A neutral V_Si center (next to 4 C) in Si4C3Ge [Amm2, #38] (48-atom supercell, elemental reference states) was studied in r2SCAN, where its formation energy equals 3.23 eV.
Within PET-OMAD-S (machine-learned potential), a neutral Al_As center (site 4 of 4) in indium aluminum arsenide In3AlAs4 [R3m, #160] (32-atom supercell, elemental reference states) is found to have a formation energy of 2.16 eV.
Within PBE, a neutral Al vacancy in BiFe2AlO6 [R3] (40-atom cell, from the pure elements) is found to have a formation energy of 6.96 eV.
Within vdW-DF-cx, a neutral F vacancy (site 2 of 3) in Na5LiF6 [P-3m1] (36-atom cell, from the pure elements) (remark: doubtful: it includes the strain energy of another functional's geometry) is found to have a formation energy of 6.82 eV.